Within PBEsol, an indium substitutional on platinum in a sheet of PtSe2 (8.33% In) is found to have a height between the outermost atoms of 2.768 Å, a mean distance from the doped site to its 6 nearest neighbours of 2.721 Å and a change in area per atom of 0.650 %.

Within optB86b-vdW, a (11-20)-oriented TiMoC surface (P3m1) (7.5 Å film) (remark: doubtful: it includes the strain energy of another functional's geometry) is found to have a surface energy of 3.3 J/m².

a (010)-oriented LaY3O6 surface (Cm) (5.5 Å film) was studied in PBEsol, where its ionization energy equals 3.9 eV.

A silver substitutional on iridium in SrIr2 (Fd-3m) (1 in 16) was studied in PBEsol, where its lattice constant a equals 7.673 Å, its mean distance from the doped site to its 6 nearest neighbours equals 2.805 Å and its change in volume per atom equals 1.013 %.

Within PBE, neutral interstitial bismuth in Li2BiAsO6 (R3) (40-atom cell, from the pure elements) is found to have a formation energy of -0.7 eV.

Within LDA, a gallium substitutional on zinc in ZnSiSb2 (R3m) (1 in 7) is found to have a density of states within about 0.4 eV of the Fermi level of 0.239 states/eV per atom.

Within PBEsol, a (100)-oriented HfSnO4 surface (Cmmm) (13.4 Å film) is found to have an ionization energy of 7.5 eV.

a (110)-oriented GaAlAs2 surface (Pmn2_1) (10.8 Å film) was studied in PBEsol, where its electron affinity equals 4.0 eV.